When AlGaAsSb (Pmm2, #25) is calculated with PBEsol, the volume is 25.7 A^3/atom. When ScYSeS (Cm, #8) is calculated with LDA (remark: doubtful: it includes the strain energy of another functional's geometry), the formation energy per atom is -2.05 eV/atom. We ran LDA on GeSi3 (I-42d, #122) (+1.5% axial strain in the [100] direction) and found that its volume is 20.5 A^3/atom. When AgInSn2 (P4/mmm) is calculated with AM05, the volume is 23.5 A^3/atom. We ran PBEsol on BeIn2SiN4 (I-42m) (remark: without LO-TO splitting) and found that its maximum zone-center phonon frequency (no LO-TO splitting) is 739 cm⁻¹. We ran PBEsol on AuAgBa2O4 (C2/m, #12) and found that its frequency of the lowest Γ-point optical mode (negative values denote imaginary frequencies) is 42.29 cm⁻¹. When CuAgLaSr (F-43m, #216) (at the lattice parameters of CaLaAgCu) is calculated with HSE06, the computed band gap is 0.00 eV. We ran r2SCAN on Mg3CaC8 (Immm, #71) and found that its volume is 13.9 A^3/atom.